## non-crystalline SiO2 with 4.1 surface OH groups per square nanometer, reaction OH* + Hacac → acac* + H2O (Hacac = acetylacetone (enol)), 1.45 nm² surface unit cell, gas-phase pressure of 10 Pa
transition-state theory on ωB97M-V//r2SCAN+rVV10 results
remark: r2SCAN+rVV10 missed its lab check on sticking probabilities; a higher saddle may lie on the way; one patch of a glass that a learned potential made; the slab has a lower form
log10 of the net turnover frequency in s⁻¹ at 150 °C, neglecting competing reactions: -6.1
log10 of the net turnover frequency in s⁻¹ at 250 °C, neglecting competing reactions: -5.4
log10 of the net turnover frequency in s⁻¹ at 350 °C, neglecting competing reactions: -4.8
log10 of the net turnover frequency in s⁻¹ at 450 °C, neglecting competing reactions: -4.4

## amorphous Si3N4 with surface densities of 4.3 NH2 and 4.3 NH per nm², reaction Mo(CO)6 → MoC6O6(NH2)* (in which the surface's Si-N bond parts, with what it took from the surface in brackets) at a full inhibitor layer of 1,2,4-triazole (bound by triazole + NH2* → C2H2N3* + NH3; 3.4 per nm²), 1.16 nm² surface unit cell, gas-phase pressure of 10 Pa
transition-state theory on r2SCAN+rVV10 results
remark: not checked against measurements; its edge-sharing tetrahedra may be unusually reactive; one patch of a glass that a learned potential made; the slab has a lower form; with estimated vibrations
log10 of the net turnover frequency in s⁻¹ at 150 °C, neglecting competing reactions: -16.5
log10 of the net turnover frequency in s⁻¹ at 250 °C, neglecting competing reactions: -13.4
log10 of the net turnover frequency in s⁻¹ at 350 °C, neglecting competing reactions: -11.3